## clean AlN(10-10) with adsorbed AlCl3, undissociated, 1.08 molecules/nm²
RPBE-D3//r2SCAN+rVV10 results
remark: not checked against measurements; counts from the monomer, though the vapour can be largely dimers; at best metastable, as a reacted form is lower in r2SCAN+rVV10
adsorption energy E_ads (negative = exothermic): -3.90 eV

## HF on unpassivated amorphous Al2O3, undissociated, 0.90 molecules/nm²
RPBE-D3//r2SCAN+rVV10 results
remark: not checked against measurements; one small patch, and a learned potential made the glass; at best metastable, as a reacted form is lower in r2SCAN+rVV10
adsorption energy E_ads (negative = exothermic): -0.79 eV